First-principles data

crystal & system & method & remark & average atoms-in-molecules (AIM) charge per cation in cation layer 13 [e] & average atoms-in-molecules (AIM) charge per cation in cation layer 14 [e] & average atoms-in-molecules (AIM) charge per cation in cation layer 15 [e] & average atoms-in-molecules (AIM) charge per cation in cation layer 16 [e] \\
\hline
t-KNbO3(001) (space group P4mm) between Ni-terminated NiAl(001) electrodes in short circuit & 16 cation planes thick, ending in NbO2 below and KO above, CsCl-type NiAl strained to fit the film, abrupt single-domain model, polarized toward the top interface, reached by spontaneous reversal from the opposite polarity, planes counted from the interface that the polarization points away from & r2SCAN+rVV10 & not checked against measurements & 2.85 & 0.83 & 2.80 & 0.78 \\